When Mn₂Ir₃(CN)₇ (Cm) is calculated with r2SCAN, the maximum atomic magnetic moment μ_max is 3.91 Bohr magnetons, the saturation magnetic polarisation Js is 0.00 T, the absolute spin polarisation at the Fermi level is 0.0 % and the energy gain of the FM state over the most stable alternative spin configuration is -34.8 meV per magnetic atom.

When the potassium lithium iron germanide KLi₂Fe₆Ge₄ (P6/mmm) is calculated with r2SCAN, the cell volume per atom is 15.7 Å^3/atom.